DFT results

When CdZn₃Se₃Te (space group Imm2) is calculated with HSE06, the lattice constant a is 8.369 Å, the lattice constant b is 8.388 Å, the lattice constant c is 11.84 Å, the density is 5.380 g/cm³, the mean distance to the nearest neighbour is 2.525 Å and the mean distance from Se to its 4 nearest neighbours is 2.539 Å.
When RuNi2Cu3 (space group Pm) is calculated with PBEsol+DMFT, the largest lasting moment of a d shell in the paramagnet is 0.311 μB, the largest instantaneous moment of a d shell is 1.543 μB and the mass enhancement of the quasiparticles is 1.538.